U2Sn2S7 (uranium tin sulfide) [#44] by DFT (r2SCAN) -> electron effective mass along a 7.7 m0, electron effective mass along b 17 m0, me*[001] 25 m0
C14H16N2S2 [P21/c] by r2SCAN+rVV10 -> me* at 9° from the ab-plane normal 1.0 m0, electron effective mass along b 2.2 m0, electron effective mass me* at 9° from a 4.3 m0